{"compound": "tetragonal Ta4ON4", "space_group": "I4/m, tetragonal", "method": "r²SCAN", "mass per unit volume [g/cm³]": 13.23, "decomposition energy (negative if stable) [meV/atom]": 225, "cohesive energy Ec [eV/atom]": 7.39, "Fermi-level density of states [per eV per atom]": 0.37}
{"compound": "Mg3B2O2", "space_group": "R-3m", "method": "phonons alone in r2SCAN, at 300 K", "mean free path of conduction electrons at 300 K with the r2SCAN meta-GGA [nm]": 11.4}
{"compound": "ZnGe5As2", "space_group": "P-4m2", "system": "temperature: 300", "method": "Boltzmann equation in PET-MAD, on a structure that the potential relaxed and DFT didn't", "remark": "without scattering by electrons", "phononic thermal conductivity κph parallel to the crystallographic b axis at 300 K from the BTE with a machine learning potential (MLP) [W m-1 K-1]": 30.52, "c-axis lattice thermal conductivity at 300 K from the Boltzmann transport equation with a machine-learned potential [W m-1 K-1]": 22.50}
{"compound": "BeSiS3", "space_group": "P42/mcm", "method": "r²SCAN", "net spin moment [Bohr magnetons per atom]": 0.00}
{"compound": "orthorhombic Ca9Pd", "space_group": "Pnma, orthorhombic", "method": "r²SCAN", "ΔHf [eV/atom]": -0.17}
{"compound": "cubic BAs", "method": "r2SCAN+rVV10", "bulk modulus K [GPa]": 143, "experiment": "bulk modulus = 148 GPa (cubic)"}
{"compound": "tetragonal ordered Hg0.5Zn0.5SnP2", "space_group": "I-42m, tetragonal", "system": "temperature: 300", "method": "r2SCAN+rVV10", "largest eigenvalue of κ_lat (r2SCAN, phonon BTE, T = 300 K) [W m-1 K-1]": 9.75, "κL (avg., isotopically pure, 300 K, r2SCAN-BTE) [W m-1 K-1]": 9.66, "4-phonon to total scattering rate ratio for heat-carrying modes (phonon BTE, r2SCAN, 300 K) [%]": 21.8, "mean free path above which phonons carry half of the heat at 300 K (Boltzmann transport, r²SCAN) [nm]": 72.6, "r2SCAN-BTE κl ∥ a at 300 K [W m-1 K-1]": 9.75, "lattice contribution to the thermal conductivity along b at 300 K (Boltzmann transport, r2SCAN meta-GGA) [W m-1 K-1]": 9.75}
{"compound": "triclinic ordered Cd0.5Zn0.5GeAs0.5P1.5", "space_group": "P1, triclinic", "method": "r²SCAN", "mass per unit volume [g/cm³]": 4.67, "decomposition energy (negative if stable) [meV/atom]": 20, "cohesive energy Ec [eV/atom]": 3.12}
{"compound": "(100)-oriented orthorhombic Zr6Ta2O17 surface", "space_group": "Ima2, orthorhombic", "method": "r²SCAN", "remark": "may be polar", "surface formation energy [J m⁻²]": 2.60}
{"compound": "rhombohedral CeInNSe2", "space_group": "R-3m, rhombohedral", "method": "r²SCAN", "mass per unit volume [g/cm³]": 6.26, "decomposition energy (negative if stable) [meV/atom]": 32, "cohesive energy Ec [eV/atom]": 4.52}
{"compound": "tetragonal Sc2Si2O7", "space_group": "P4_32_12, tetragonal", "system": "gap: G0W0", "method": "derived from HSE06, and from the Bethe-Salpeter equation (on r2SCAN's bands, from G0W0's gap), with any spin-orbit correction", "first bright exciton energy with spin-orbit correction [eV]": 6.69}
{"compound": "(112)-oriented tetragonal Pd5Ag3Au4 surface", "space_group": "P-4m2, tetragonal", "method": "r²SCAN", "surface formation energy [J m⁻²]": 1.30}
{"compound": "alpha-NdB3O6", "method": "GGA-PBEsol", "elastic shear modulus [GPa]": 56, "Young's modulus (Y) [GPa]": 147}
{"compound": "MgAu2O3", "space_group": "P6322", "method": "r²SCAN", "mass per unit volume [g/cm³]": 10.09, "decomposition energy (negative if stable) [meV/atom]": -10, "cohesive energy Ec [eV/atom]": 3.94}
{"compound": "monoclinic AlTaO4", "space_group": "P2/c, monoclinic", "method": "HSE", "calculated Eg [eV]": 5.31}
{"compound": "tetragonal IrZnAl", "space_group": "I4mm, tetragonal", "method": "HSE", "mass per unit volume [g/cm³]": 11.46, "decomposition energy (negative if stable) [meV/atom]": 185}